Compound, Case, Functional, Remark, log10 of the forward rate coefficient in s⁻¹ at 200 °C, log10 of the forward rate coefficient in s⁻¹ at 300 °C, log10 of the forward rate coefficient in s⁻¹ at 400 °C, "log₁₀(k_−1/s⁻¹), reverse step, per site with θ = 1 for each reacting adsorbate, T = 300 °C"
C2H4(ads) → CH2CH(ads) + H(ads) on Mo(110) at an O precoverage of 8.0 nm⁻², cell cross-section 1.12 nm^2, harmonic transition-state theory on rev-vdW-DF2, "this method missed its lab check on clean surfaces' barriers; the layer rearranges into a higher form than its reference, and a lower one may exist", 6.6, 7.8, 8.6, 7.7
the reaction Ru(CH3C(CH)CHC(CH2)CH3)(dmpd)* → Ru(dmpd)* + CH3C(CH)CHC(CH2)CH3* on Ru(10-15), "dmpd: 2,4-dimethylpentadienyl", harmonic transition-state theory on optB88-vdW//rev-vdW-DF2, "the same calculation in rev-vdW-DF2 missed its lab check on barriers; the barrier may be far too high, as the path may not begin at the reactant's lowest pose", 2.2, 4.2, 5.6, 0.1